Formula; Symmetry; Case; Theory; Remark; Result
intermetallic VRuAgZn; No. 216; -; MACE-MPA-0 (machine-learned potential); doubtful: the cell is unstable against strain in DFT; bulk modulus 153 GPa
Ga2Na2OSe3; No. 5; under uniaxial strain of +1% in the [010] direction, other dimensions fixed; r²SCAN; -; "mean distance to the nearest neighbour 2.204 Å; shortest distance from Se to its first shell of neighbours 2.399 Å; longest distance from Se to its first shell of neighbours 2.428 Å"
Sb4S5Te; No. 12; -; HSE06; -; energy of formation -0.15 eV per atom
Al2PN; No. 115; -; RPA@r2SCAN; -; energy of mixing from AlP and AlN in the F-43m structure 301.5 meV/atom